Calculated properties

a-SiOₓ (x = 1.75, Si₄₀O₇₀ model), reaction Si-O + H2O → Si-OH + H-O of one molecule with one Si-O bond, at one 1.63 Å bond picked as typical, with the attacked Si bonded to 4 O, and the leaving O to 2 Si at an angle of 139° to the bond by r2SCAN on r2SCAN+rVV10 geometries (remark: barely checked against measurements; the glass is a bond-switching model; probably about 0.2 eV too low, to judge by coupled cluster on molecules; the highest of 2 saddles; a higher saddle may lie on the way) → energy of the transition state with respect to the separated reactants (free molecule and glass) 1.67 eV, E_act with respect to the molecule's most favorable state next to the bond 2.09 eV
gas-phase reaction e + RuF₂(CO)₂ → RuF(CO)₂ + F⁺ + 2e by r2SCAN-D4//ωB97X-D3(BJ) (remark: not checked against measurements; a ground state's spin is unsure) → 0 K thermochemical threshold energy 20.99 eV
amorphous HfO₂ with 6.7 OH/nm², MoO2Cl2 adsorbed on a full inhibitor layer of aniline (bound by aniline + OH* → C6H6N* + H2O; 4.2 per nm²), 1.19 nm² cell, gas at 10 Pa by transition-state theory on optB88-vdW//r2SCAN+rVV10 (remark: not checked against measurements; one patch of a glass that a learned potential made; with estimated vibrations) → log10(equilibrium coverage) of the molecularly adsorbed species at 400 °C, as a fraction of sites and with reactions neglected -9.0
amorphous SiO₂ with 4.1 OH/nm², HfCl4 adsorbed on a full inhibitor layer of dichlorodimethylsilane (bound by SiMe2Cl2 + H* → SiC2H6Cl* + HCl; 2.8 per nm²), less one molecule per cell,, 1.45 nm² cell, gas at 10 Pa by transition-state theory on ωB97M-V//r2SCAN+rVV10 (remark: not checked against measurements; one patch of a glass that a learned potential made; the slab has a lower form; with estimated vibrations) → log10(equilibrium coverage) of the molecularly adsorbed species at 250 °C, as a fraction of sites and with reactions neglected -3.8
bare Ru(0001), (cyclopentadienyl)trimethoxohafnium adsorbed on a full inhibitor layer of acetic acid (bound by AcOH → C2H3O2* + ½ H2; 7.6 per nm²), 1.57 nm² cell by r2SCAN+rVV10 (remark: not checked against measurements) → molecular adsorption energy (negative if bound) -0.55 eV
clean W(110), reaction HfI4 → HfI3* + I* at a full inhibitor layer of acetic acid (bound by AcOH → C2H3O2* + ½ H2; 7.4 per nm²), 1.48 nm² cell by r2SCAN+rVV10 (remark: not checked against measurements; from a constrained structure, not a true saddle) → ΔE‡ relative to the separated reactants 3.55 eV, reaction barrier from the adsorbed state 4.06 eV, inhibitor-induced shift in transition-state energy (inhibited minus uninhibited surface, each at its best site) 8.74 eV
gaseous BMeF2, name: difluoro(methyl)borane by r2SCAN-D4//ωB97X-D3(BJ) (remark: a structure keeps a stray imaginary mode) → adiabatic ionization energy 11.46 eV
silicon-I, C–Bi complex (C(Si)–Bi(Si)), charge 0, C3v symmetry, atom: the defect's C, with 3 Si and 1 Bi as neighbours by r2SCAN meta-GGA → on-site force constant along the stiffest axis (all other atoms fixed) 17.7 eV/Å², on-site force constant along the intermediate principal axis (all other atoms fixed) 17.1 eV/Å², smallest eigenvalue of the on-site force-constant matrix with all other atoms held fixed 4.75 eV/Å²
gas-phase dissociative ionization e⁻ + MoCl2(PMe3) → MoCl2⁺ + PMe3 + 2 e⁻ by PBE0-D3(BJ)//ωB97X-D3(BJ) (remark: not checked against measurements) → 0 K thermochemical threshold energy 10.54 eV
O on N's site in a stack of monoclinic HfO2(001) between TaN(001) electrodes, in the electrode's outer plane at interface 1, at a site bonded to 5 Ta, 7.5×10¹³ per cm² by LAK (remark: one site in one model; unstable Bader basins) → net Bader charge of the O atom -1.41 e
ε-dititanium nitride by r2SCAN meta-GGA (remark: not checked against measurements) → Ti s-orbital share of the PDOS at E_F 4 %, Ti p-state weight in the summed PDOS at E_F 1 %, Ti d contribution to the projected density of states at the Fermi level 91 %, N p-state weight in the summed PDOS at E_F 4 %
H interstitial in amorphous Ga-Zn-O (Ga:Zn = 1:2), mean over 14 sites with 2 Zn around the site by HSE06 hybrid DFT (remark: a learned potential made the glass; not checked against measurements; in r2SCAN it would probably ionise first at some sites) → easiest single-hop barrier for hydrogen migration among the metal cations, charge state -1 0.76 eV
AlH2(iPr-amd) adsorbed on Al/Ni-terminated NiAl(110), iPr-amd: N,N'-diisopropylacetamidinate by RPBE//rev-vdW-DF2 (remark: the same calculation in rev-vdW-DF2 missed its lab check on binding energies) → Gibbs adsorption energy within the harmonic approximation at 200 °C and 10 Pa 0.32 eV, Gibbs adsorption energy within the harmonic approximation at 300 °C and 10 Pa 0.61 eV, Gibbs adsorption energy within the harmonic approximation at 400 °C and 10 Pa 0.90 eV
unmodified TiN (100) surface, ordered monolayer of the phosphonic acid C10H6F17O3P (R-PO(OH)2 → RPO3* + H2, R = 1H,1H,2H,2H-perfluorodecyl), 3.2 molecules per nm², 2 per cell by rev-vdW-DF2 (remark: this kind of calculation missed its lab check; such changes were mostly too negative) → ΔΦ 2.74 eV
antipolar orthorhombic (Pbca) Hf₀.₅Zr₀.₅O₂ doped with 6.25 cat.% La, charge-compensated by oxygen vacancies on 1.56% of the O sites, clamped to the polar phase's (111) plane at -1% biaxial strain, in its own lowest orientation, one quasi-random Hf15Zr15La2O63 cell by HSE06 on r2SCAN+rVV10 geometries (remark: not checked against measurements) → ΔE_HOMO relative to the polar Pca2_1 film, aligned at the anions -0.02 eV, anion-aligned conduction band edge, with the polar Pca21 film's conduction band edge as zero 0.05 eV
Co at the Σ3 (111)[1-10] symmetric tilt grain boundary in bcc Nb, one solute atom per 0.76 nm² by r2SCAN meta-GGA (remark: not checked against measurements; a lower structure of the clean boundary exists; the host has moments that may be an artifact) → segregation energy to the free surface, referenced to a substitutional solute in bulk Nb, without solute migration to another surface site after cleavage (negative favours segregation) -0.43 eV
gaseous GeOI, name: iodooxogermanium by ωB97M-V//ωB97X-D3(BJ) (remark: not checked against measurements; spin-contaminated) → ionization energy without geometry relaxation 9.65 eV
amorphous InGaZnO₄ cooled from the melt at 3 K/ps, Ga atom (bonded to 4 O; 2.93 Å from the defect) at an O vacancy holding two H (charge 0; as two H on metals; the missing O was bonded to 3 Ga; nearest metals Ga at 1.6 Å, Ga at 2.1 Å, Ga at 2.8 Å, Ga at 2.9 Å and Zn at 3.3 Å) by r2SCAN meta-GGA (remark: not checked against measurements; a learned potential made the glass; includes a lasting rearrangement of the glass; with the core hole its sign may differ) → initial-state Ga 1s core-level binding energy shift relative to the Ga average in the defect-free film -0.14 eV, initial-state contribution to the Ga 1s binding energy shift, referenced to the same atom with no defect present -0.10 eV
Ru substituting for one Rh atom at a depth of 5.2 Å in Rh(110) by rev-vdW-DF2 → height h of Ru above the top atoms of the bare surface -5.23 Å, distance of Ru from the ideal lattice position 0.00 Å, d_min(Ru–Rh) 2.62 Å, QTAIM charge of Ru 0.23 e, largest atomic displacement in the host lattice 0.02 Å
(001) silicon with HfO₂ over an interlayer of SiO₂, Si atom (bonded to 1 H at 1.55 Å, 2 O at 1.71 to 1.73 Å and 2 Si at 2.36 to 2.43 Å; bonded to the added H; 0.3 Å into the Si from the Si/SiO2 interface at the channel's upper face) at interstitial H (charge -1; 0.4 Å into the Si from the Si/SiO2 interface at the channel's upper face) in a stack by HSE06 ΔSCF (remark: atoms' shifts narrowly missed their lab check; one small model of the interface; the frozen core made Si's shifts 12% too large in test molecules) → Si 2p core-level shift relative to the same atom in the defect-free structure -1.18 eV
clean Cu(111), C atom (bonded to H, 2 C and Ru; one of 4 alike) of intact adsorbed tricarbonyl(1,3-cyclohexadiene)ruthenium, coverage 1.14 per nm² by r2SCAN+rVV10 (remark: at best metastable, as a reacted form is lower) → d(C–H) 1.09 Å, shortest C–C bond 1.43 Å, max. C-C bond distance 1.51 Å, d(C–Ru) 2.18 Å, vertical offset Δz from the highest non-H atom of the pre-adsorption surface 4.6 Å
t-ZrO₂:Mg (P42/nmc) with 3.12% Mg on the cation sublattice and 1.56% charge-compensating V_O on the O sublattice, clamped to the polar phase's (111) plane at -2% biaxial strain, in its own lowest orientation, one quasi-random Zr31MgO63 cell by HSE06 on r2SCAN+rVV10 geometries (remark: not checked against measurements) → ΔE_HOMO relative to the polar Pca2_1 film, aligned at the anions -0.10 eV, anion-aligned conduction band edge, with the polar Pca21 film's conduction band edge as zero 0.38 eV
clean RuAl(110) slab, F atom (in FS; bonded to S) of reacted SF4 (split into FS (on Ru), F (on Al) and 2 × F (on Al and Ru)), coverage 1.00 per nm² by PBEsol ΔSCF on r2SCAN+rVV10 geometries (remark: not checked against measurements; other products may be lower) → F 1s core-electron binding energy (CEBE) shift, with the work function of the surface without adsorbate added, vs. the mean CEBE of the inequivalent F atoms attached to S in an isolated SF₄ molecule -5.40 eV
BH₃* + I* -> BH₂* + HI* on Mo (321) by harmonic transition-state theory on rev-vdW-DF2 (remark: this method missed its lab check on barriers) → log10 k_fwd (s⁻¹ per site, unit coverages) at 200 °C -12.9, log10 k_fwd (s⁻¹ per site, unit coverages) at 300 °C -8.2, log10 k_fwd (s⁻¹ per site, unit coverages) at 400 °C -4.9, log10 of the reverse rate constant in s⁻¹ at 300 °C, per site at unit coverages 7.1